Q: What does PBEsol give for the (110) face of Hf$_{5}$CN$_{4}$ in I4/mmm (9.0 Å thick film)?
A: The N(E) within ~0.2 eV of E$_{F}$ is 0.289 states/eV per atom.

Q: What does AM05 give for the (100) face of LaRhPdSi$_{2}$ in I$\bar{4}$m2 (6.2 Å thick film)?
A: The N(E) within ~0.2 eV of E$_{F}$ is 0.673 states/eV per atom.